intermetallic HfZrPt2Sn2 [Pm, No. 6] by r2SCAN → Sn 5s PDOS per atom integrated over occupied states 1.4, Sn 5s-band center vs. VBM (occupied states) -7.73 eV, Sn 5p PDOS per atom integrated over occupied states 3.0, Sn 5p-band center vs. VBM (occupied states) -2.80 eV